Within DFT-r2SCAN, tetragonal LaFe$_{2}$Si$_{2}$ (space group I4/mmm, no. 139) (remark: doubtful: it includes the strain energy of another functional's geometry) is found to have a formation energy of -0.43 eV/atom.
Within DFT-PBE, trigonal NaAuCl$_{2}$ (space group P3m1, no. 156) is found to have a formation energy of -0.85 eV/atom.
trigonal GaIn$_{2}$AsSb$_{2}$ (space group P3m1, no. 156) was studied in DFT-PBE, where its formation energy equals -0.15 eV/atom.
Pt3In7 (space group Im-3m) was studied in DFT-PBEsol (remark: doubtful: it includes the strain energy of another functional's geometry), where its formation energy equals -0.38 eV/atom.